| Formula | Space group | System | Functional | Remark | Result |
|---|---|---|---|---|---|
| SmAgF4 | I4_1/amd | - | r2SCAN | - | energy of formation -3.3 eV per atom |
| Pd2MnSn | Fm-3m | (111) surface | r2SCAN | - | work function 3.8 eV |
| Ta2V3Si | P6_3/mmc | - | r2SCAN | - | energy of formation -0.4 eV per atom |
| Ti4CuN2 | Cmcm | - | r2SCAN | - | volume 12 Å³ per atom |
| Fe15O16 | P-1 | - | r²SCAN+U | the magnetic order is undecided | largest atomic moment 3.97 μB; magnetisation 0.22 T; lead of parallel spins over the best other order -50 meV per magnetic atom |
| YFe8Al4 | I4/mmm | - | r2SCAN | - | energy of formation -0.2 eV per atom |
| CaNi2Zn3 | P6/mmm | (11-20) face, no spin | r2SCAN | - | surface energy 1.3 J/m² |
| ZrNb3C4 | R-3m | compare: mixture | PBEsol | - | volume in PBEsol 11.39 Å³ per atom; formation energy in PBEsol -0.705 eV per atom |
| Cu2NiO3 | Pmmn | - | r2SCAN | - | density 6.63 g/cm³; energy above competing phases 44 meV/atom; cohesive energy 4.35 eV/atom |
| CaIn | Pm-3m | - | r2SCAN | - | net moment 0.0 μB per atom |
| SrRuO4 | I41/a | u: 9.2, double counting: following, bands: r2scan, kelvin: 600 | r²SCAN+DMFT at 600 K with U = 9.2 eV | - | magnetic ions' share of the states at the poorer edge of the gap by DMFT, taken as 0 if there is no gap or a wide band sets it 43 % |
| Ti3AlC2 | P63/mmc | - | r2SCAN | - | volume 13 Å³ per atom |
| Fe6Ga2B | Fm-3m | - | r2SCAN | - | volume 12 Å³ per atom |
| ZrTaN3 | Ibca | double counting: following, bands: pbesol, kelvin: 600 | PBEsol+DMFT at 600 K, paramagnetic | - | paramagnet's gap by DMFT 1.8 eV; lasting local moment by DMFT 0.06 μB; instantaneous local moment by DMFT 1.427 μB |
| ZrNi3P2 | C2/m | - | PBEsol+DMFT at 600 K with a fixed double counting, paramagnetic | - | paramagnet's gap by DMFT 0.0 eV; mass enhancement by DMFT 1.20; electronic heat capacity coefficient γ by DMFT, per formula unit 8.1 mJ/(mol K²); largest instantaneous local moment along one axis by DMFT 0.99 μB; paramagnet's largest lasting local moment along one axis by DMFT 0.07 μB |
| Th2Cu2Sn | Cmmm | (010) face | r²SCAN+rVV10 | - | surface energy 1.4 J/m² |